Simulation summary

## tetragonal CaZnAsF [P4/nmm, #129]
PET-OMAD-S (machine-learned potential) results
Hill shear modulus: 33.25 GPa
Young's modulus (Voigt–Reuss–Hill average): 84.83 GPa
stiffness matrix element C11: 141.0 GPa
stiffness matrix element C12: 24.86 GPa
stiffness matrix element C13: 39.34 GPa
stiffness matrix element C33: 86.62 GPa

## trigonal Sn<sub>3</sub>Ge<sub>4</sub>C [P3m1, #156], +2% strain applied along the [0001] axis
r²SCAN results
volume: 24 Å³/atom

## monoclinic Sr<sub>2</sub>Zn<sub>2</sub>In<sub>2</sub>GaSn<sub>3</sub> [C2, #5]
HSE results
volume: 26 Å³/atom

## triclinic ordered BaSrTiSe<sub>3.5</sub>S<sub>0.5</sub> [P1, #1]
LDA results
remark: doubtful: it includes the strain energy of another functional's geometry
ΔE<sub>f</sub>: -1.8 eV/atom

## orthorhombic MgPt<sub>5</sub> [Cmmm, #65], +0.75% strain applied along the [100] axis
HISS results
computed E<sub>gap</sub>: 0.0 eV

## orthorhombic InBiS<sub>3</sub> [Cmc2<sub>1</sub>, #36]
optB88-vdW results
ΔE<sub>f</sub>: -0.6 eV/atom

## Au6SnSb [Fm-3m]
HSE results
remark: doubtful: it includes the strain energy of another functional's geometry
ΔE<sub>f</sub>: 0.0 eV/atom

## monoclinic RuAsSe [P2<sub>1</sub>/c, #14], at the lattice parameters of FeAsSe
r²SCAN results
remark: without LO-TO splitting
highest Γ-point phonon frequency: 370 1/cm

## Mg2HgTe3 [Cc]
HSE results
a-axis length: 7.952 Å
b lattice parameter: 13.77 Å
lattice parameter c: 7.970 Å
density: 5.106 g/cm^3
mean NN distance: 2.803 Å
angle β between the conventional lattice vectors a and c: 109.6 °

## trigonal Zr<sub>2</sub>CN<sub>4</sub> [P-3m1, #164]
SCAN+rVV10 results
computed E<sub>gap</sub>: 2.3 eV

## trigonal ordered ZnSe<sub>0.5</sub>Te<sub>0.5</sub> [P3m1, #156]
Stillinger-Weber (force field) results
remark: without LO-TO splitting
highest Γ-point phonon frequency: 321 1/cm

## rhombohedral MgYScHfO<sub>6</sub> [R3, #146], -1.2% (0001) biaxial strain
GGA-PBEsol results
frequency of the lowest Γ-point optical mode (negative values denote imaginary frequencies): 146.5 1/cm
average high-frequency dielectric constant: 4.326
static refractive index n(0) averaged over directions: 2.080
birefringence Δn (n<sub>e</sub> − n<sub>o</sub>): -0.035

## KCaBr3 [Cmcm], -0.75% biaxial strain in the (001) plane
PET-OMat-S (machine-learned potential) results
frequency of the lowest Γ-point optical mode (negative values denote imaginary frequencies): 37.05 1/cm

## monoclinic Zr<sub>5</sub>Mo [C2/m, #12]
GGA-PBEsol results
θ<sub>D</sub> from elastic constants: 280.5 K

## cubic ordered Sr<sub>0.25</sub>Ca<sub>0.75</sub>O [Pm-3m, #221], +3% biaxial (001) strain at constant perpendicular cell length
r2SCAN+D3(BJ)-ATM results
static ε<sub>r</sub>: 26

## orthorhombic ordered KNa<sub>0.5</sub>Li<sub>0.5</sub>S<sub>0.5</sub>Se<sub>0.5</sub> [Pmm2, #25]
r²SCAN results
a-axis length: 4.551 Å
b lattice parameter: 4.554 Å
lattice parameter c: 7.331 Å
density: 2.395 g/cm^3
mean NN distance: 2.902 Å
distance from potassium to the closest atom in its first coordination shell: 3.242 Å